{"compound": "CrSnRuO6", "space_group": "#102", "method": "r2SCAN+U", "largest atomic magnetic moment [μB]": 2.32, "saturation magnetization [T]": 0.00, "FM stabilisation energy against the most favourable competing order [meV per magnetic atom]": -118}
{"compound": "Ta5N6", "space_group": "P63/mcm", "system": "(11-22) surface", "method": "r2SCAN", "E_vac − EF [eV]": 4.11}
{"compound": "MgHfAgB3", "space_group": "P-3m1", "method": "r2SCAN", "theoretical band-gap energy [eV]": 0.00}
{"compound": "Zn4SeS3", "space_group": "#121", "system": "temperature: 300", "method": "r2SCAN", "phonon thermal conductivity along the c axis at 300 K from r2SCAN Boltzmann transport calculations [W m⁻¹ K⁻¹]": 23.75}
{"compound": "Lu3Cu6ScIn2O12", "space_group": "#12", "method": "r2SCAN+U", "bulk elastic modulus [GPa]": 136}
{"compound": "AgCu2Sc3Se6", "space_group": "#157", "system": "temperature: 900, bands: hse06, carriers: electrons, doping: 19", "method": "strained cells' levels (r2SCAN, without spin-orbit coupling)", "electron DP constant [eV]": 1.3}
{"compound": "SrAu4Zn", "space_group": "#187", "system": "(11-20) face", "method": "r2SCAN", "γ_surf [J/m^2]": 0.80}
{"compound": "LaBiFe2O6", "space_group": "#146", "method": "HSE06, on the structure from r2SCAN+U, of the electrons alone, at long wavelengths", "birefringence δ": 0.112, "refraction index": 2.423}
{"compound": "CuBe3GaO5", "space_group": "#156", "method": "r2SCAN, of the electrons alone, at long wavelengths", "birefringence δ": 0.242, "refraction index": 2.065}
{"compound": "AgHg2AlTe4", "space_group": "#121", "system": "temperature: 300, bands: hse06, carriers: holes, doping: 19", "method": "AMSET without the carriers' screening of phonons (r2SCAN's bands fitted to HSE06's, with spin-orbit coupling)", "p-type carrier mobility at 300 K computed with AMSET [cm² V⁻¹ s⁻¹]": 37, "AMSET-calculated p-type mobility at 300 K along the axis with the second-highest mobility [cm² V⁻¹ s⁻¹]": 34, "ratio of POP to total scattering rate for holes in the pristine crystal at T = 300 K [%]": 96, "Fröhlich scattering rate for holes in the pristine material at 300 K [per ps]": 84.9, "hole mobility at p = 10¹⁹ cm⁻³ and 300 K (AMSET) [cm² V⁻¹ s⁻¹]": 33, "AMSET-predicted p-type electrical conductivity at a carrier density of 10¹⁹ cm⁻³ and T = 300 K [S/cm]": 52}
{"compound": "GaAsHI", "space_group": "Pmn21", "method": "HSE06+D3", "theoretical band-gap energy [eV]": 2.39}
{"compound": "Li7MgCu4Ge3Si", "space_group": "P-42m", "system": "(221) surface", "method": "r2SCAN+rVV10", "γ_surf [J/m^2]": 1.20}
{"compound": "GdYN2", "space_group": "#166", "method": "r2SCAN", "volumetric mass density [g/cm3]": 7.57, "E_compound − E_competing phases [meV per atom]": 3, "energy of cohesion [eV atom⁻¹]": 6.30}
{"compound": "Ag3GaAl5", "space_group": "#156", "method": "r2SCAN", "heat of formation [eV atom⁻¹]": 0.00}
{"compound": "Mg2BeTa6O11", "space_group": "#156", "method": "HSE06", "theoretical smallest direct band-gap energy Eg,dir [eV]": 1.70}
{"compound": "Cs4CdGa12Sb6P4", "space_group": "#8", "method": "r2SCAN", "highest principal lattice thermal conductivity (LTC) at 300 K from an r2SCAN phonon BTE calculation [W m⁻¹ K⁻¹]": 3.61}
{"compound": "Ru4Nb10O7", "space_group": "#123", "method": "r2SCAN", "bulk elastic modulus [GPa]": 248}
{"compound": "MgAgB", "space_group": "P-3m1", "method": "r2SCAN", "magnetic moment [μB/atom]": 0.00}
{"compound": "Zr2Sn", "space_group": "#194", "system": "spin-orbit: if heavy", "method": "Ziman's formula (on r2SCAN's electron-phonon coupling, with PBEsol's spin-orbit correction)", "d ln ρe-ph/dT at T = 300 K (r2SCAN, SOC-corrected where applicable) [% per K]": 0.359}
{"compound": "beta-PdBi2", "method": "optB86b-vdW", "volumetric mass density [g/cm3]": 11.76, "E_compound − E_competing phases [meV per atom]": 23, "D(EF) [per eV per atom]": 0.43, "measured": "density = 11.87 g/cm³ (β, X-ray density)"}
{"compound": "Bi8WMo2TeO24", "space_group": "P21", "method": "r2SCAN, an upper bound", "potential well depth ΔE of the polar state [meV per atom]": 6.7, "ferroelectric switching barrier [meV per atom]": 19.4}
{"compound": "SnTe", "space_group": "#62", "method": "HSE06 with spin-orbit coupling", "Eg,dir − Eg (HSE06+SOC) [eV]": 0.42, "spin–orbit lowering of the HSE06 gap Eg [eV]": 0.10}
{"compound": "CsLiBe2I4Br2", "space_group": "#1", "method": "G0W0 from r2SCAN", "G0W0-corrected r2SCAN minimum direct band gap [eV]": 6.42, "direct QP gap minus fundamental QP gap (G_0W_0 from r2SCAN) [eV]": 0.03}
{"compound": "Cs5SnBi2P", "space_group": "#62", "method": "r2SCAN+rVV10", "highest principal lattice thermal conductivity (LTC) at 300 K from an r2SCAN phonon BTE calculation [W m⁻¹ K⁻¹]": 0.23}
{"compound": "Ca3AlO", "space_group": "#221", "method": "r2SCAN", "remark": "the magnetic order is undecided", "largest atomic magnetic moment [μB]": 0.20, "saturation magnetization [T]": 0.05, "spin polarization ratio at the Fermi energy (absolute value) [%]": 1}
{"compound": "LiMgB3C3", "space_group": "#182", "method": "r2SCAN", "heat of formation [eV atom⁻¹]": -0.28}
{"compound": "CuGaSi2P4", "space_group": "I-42m", "method": "HSE06+D3", "high-frequency dielectric constant": 9.85, "min. optical phonon freq. (Γ point) [cm-1]": 127, "wavenumber of the highest vibrational mode at the Brillouin zone center with TO–LO splitting [cm-1]": 554}
{"compound": "Sc2RuB2", "space_group": "#65", "method": "r2SCAN", "heat of formation [eV atom⁻¹]": -0.70}
{"compound": "Al2GeSe", "space_group": "#115", "method": "r2SCAN+rVV10", "volumetric mass density [g/cm3]": 3.63, "E_compound − E_competing phases [meV per atom]": 32, "energy of cohesion [eV atom⁻¹]": 3.97}
{"compound": "Zr2N", "space_group": "#136", "method": "PBEsol", "rigidity modulus [GPa]": 83, "tensile modulus [GPa]": 218}
{"compound": "ThRuAsO", "space_group": "P4/nmm", "method": "r2SCAN", "volumetric mass density [g/cm3]": 10.40, "E_compound − E_competing phases [meV per atom]": 1, "energy of cohesion [eV atom⁻¹]": 6.57, "D(EF) [per eV per atom]": 0.58}
{"compound": "BiMgVO5", "space_group": "#14", "method": "HSE06", "theoretical band-gap energy [eV]": 4.48}